DFT (r2SCAN) run on non-crystalline In-Zn oxide of metal composition In:Zn = 1:1, Zn atom (bonded to 3 O and 1 H; to 4 O without the defect; 1.71 Å from the defect) at an O vacancy holding one H (charge +1; as H on metal; the missing O was bonded to 1 In and 2 Zn; nearest metals Zn at 1.8 Å, Zn at 1.9 Å, In at 2.4 Å, In at 3.4 Å and Zn at 3.5 Å) (remark: such values missed their lab check; a learned potential made the glass) finished: ⁶⁷Zn C_Q = -16.5 MHz, EFG asymmetry parameter η = 0.21
r²SCAN on r²SCAN+rVV10 geometries run on aminated (001)-oriented monoclinic HfO2 with surface densities of 3.8 nm⁻² for bridging NH2 and 3.8 nm⁻² for bridging OH, O atom (bonded to 2 O) of intact adsorbed O3, coverage 0.95 per nm² (remark: the surface is metastable, as it has a lower form; at best metastable, as a reacted form is lower; a bond of the surface opens) finished: ground-state Bader charge of O = -0.06 e